Computed values

[transition-state theory on RPBE//r2SCAN+rVV10] CH3-passivated Si(111) with one CH3 per outermost Si atom, etch step (*Si)3Si(CH3) + HF(g) → (*Si)3SiF + CH4(g) (HF replacing CH3), 1.15 nm² surface cell (remark: r2SCAN+rVV10 missed its lab check on barriers): log10 of the reaction rate per free site in s⁻¹ from the gas phase at 1 Torr and 25 °C = -35.9, log10 of the reaction rate per free site in s⁻¹ from the gas phase at 1 Torr and 250 °C = -19.2, log10 of the reaction rate per free site in s⁻¹ from the gas phase at 1 Torr and 600 °C = -10.2
[HSE06-D3(BJ)//r2SCAN+rVV10 with a ωB97M-V cluster correction] otherwise H-covered 4H-SiC(000-1), reaction H(g) + F* → HF(g) (abstraction by a radical) at a surface C atom, a neighbouring C bears H, 0.98 nm² cell (remark: r2SCAN+rVV10 missed its lab check on barriers): E(TS) − E(adsorbed reactants) = 0.77 eV, energy of the transition state with respect to the infinitely separated reactants = 0.76 eV, Ea,rev (from adsorbed products) = 2.69 eV, overall barrier Eb (biggest climb from any state to a downstream state, up to and including desorption) = 0.77 eV